Computed values

[r²SCAN] Sc2Rh4InAl [P4/mmm]: lattice parameter a = 4.436 Å, c lattice constant = 6.325 Å, mass density = 8.583 g/cm^3, mean nearest-neighbour distance = 2.704 Å, average bond length from In to its 8 closest atoms = 2.765 Å
[GGA-PBEsol] C14 Laves phase TmRe2: lattice parameter a = 5.335 Å, c lattice constant = 8.639 Å [experiment: a = 5.359, c = 8.761 Å (MgZn2 type (C14))]